Computed values

Ca2AgCu3Sn4 [C222], Zr substituting for Ca, 1 in 6 / GGA-PBEsol / average DOS within approximately ±0.4 eV of the Fermi level: 0.367 states/eV per atom
Nb14MoRh [P4/mmm, no. 123], tantalum atom occupying a niobium lattice site (site 1 of 5), 1 out of 28 / r2SCAN meta-GGA / lattice parameter along the a axis: 6.528 Å / lattice constant c: 6.557 Å / ⟨d⟩ from the doped site to its 8 NNs: 2.847 Å / change in average atomic volume: -0.003 %
Co7Ge2Si2 [P3m1, no. 156] / PBEsol+DMFT / maximum long-time d-shell magnetic moment in the paramagnetic phase: 0.505 μ_B / largest instantaneous d-electron local moment: 1.489 μ_B
KSO4 [P-1], neutral O vacancy (site 1 of 4), 24-atom cell, from the pure elements / r²SCAN+D3(BJ) / defect formation enthalpy ΔH_f: -0.53 eV
Ga2AlNP2 [Cm, no. 8], neutral gallium self-interstitial, vs. pure elements, 36 atoms/cell / DFT-LDA (remark: doubtful: it includes the strain energy of another functional's geometry) / defect formation enthalpy ΔH_f: 0.93 eV
CrRh2(001) surface [I41/amd, no. 141], 16.9 Å slab / r2SCAN meta-GGA (remark: doubtful) / average DOS within approximately ±0.2 eV of the Fermi level: 0.972 states/eV per atom / electron spin polarization in an energy window around E_F: 39.72 % / largest local spin magnetic moment μ_spin: 3.393 μ_B
VMo6(10-11) surface [R-3m, no. 166], 11.2 Å slab / r2SCAN meta-GGA / average DOS within approximately ±0.2 eV of the Fermi level: 0.617 states/eV per atom
Pd3Ni3AgAu2In6 [R3, no. 146] / GGA-PBEsol / computed E_g: 0.00 eV
LiScIrSb(110) surface [F-43m, no. 216], 11.3 Å slab / vdW-DF-C09 / computed E_g: 0.00 eV
Hf2MoPd(110) surface [P4/mmm, no. 123], 7.0 Å slab / vdW-DF-cx (remark: doubtful: it includes the strain energy of another functional's geometry) / surface formation energy: 2.53 J m⁻²
HfSn2SiO8 [I-4m2, no. 119] / HSE06 hybrid DFT / computed largest E_g near the Fermi energy: 4.213 eV / computed energy gap between occupied and unoccupied states: 4.213 eV
BaCaCuBiO5 [P4mm, no. 99], chlorine atom occupying an oxygen lattice site (4-fold site), 1 out of 20 / r2SCAN meta-GGA / substitutional energy: 1.54 eV
Ca5MgS6(010) surface [C2/m, no. 12], 11.8 Å slab / HSE12s / computed E_g (direct): 3.355 eV
MgYZn4 [P6/mmm, no. 191], neutral yttrium vacancy, vs. pure elements, 36 atoms/cell / MS-PBEl (remark: doubtful: it includes the strain energy of another functional's geometry) / defect formation enthalpy ΔH_f: 3.48 eV
KUF6(11-20) surface [R-3, no. 148], 3.8 Å slab / GGA-PBEsol / magnetic moment: 0.12 μB/atom
K2Sn3Te5 [C2/m] / MS0 (remark: doubtful: the gap is so narrow that the bands may be crossed or inverted) / computed E_g (direct): 0.424 eV